Computed values

| Formula | Space group | System | Method | Result |
|---|---|---|---|---|
| FeO$_{6}$SbSr$_{2}$ | I4/m, tetragonal | (0 0 1) face, FeSbO$_{4}$-terminated, with Sr$_{2}$O$_{2}$ beneath, from the bulk band edges | HSE06 | CBM depth below vacuum 2.97 eV |
| CdCu$_{2}$GeSe$_{2}$Te$_{2}$ | C2, monoclinic | (1 0 0) face, terminated by a half layer of Cu, with TeSe beneath | r2SCAN+rVV10 | surface energy per unit area 0.43 J/m² |
| HfS3 | P21/m | P on S's site, site 2e at 0.03 0.25 0.83, in the growth that favours it most | r2SCAN+rVV10 with HSE06 band edges | charge-state +3 formation energy (E$_{F}$ at the VB maximum) 0.48 eV; charge-state +2 formation energy (E$_{F}$ at the VB maximum) 0.69 eV; charge-state +1 formation energy (E$_{F}$ at the VB maximum) 1.11 eV; charge-state 0 formation energy (E$_{F}$ at the VB maximum) 2.13 eV; charge-state -1 formation energy (E$_{F}$ at the VB maximum) 3.38 eV |
| La$_{6}$N$_{3}$S$_{2}$Se | C2/m, monoclinic | (0 0 1) face, terminated by a half layer of N, with La and S beneath | r2SCAN | work function Φ 2.76 eV |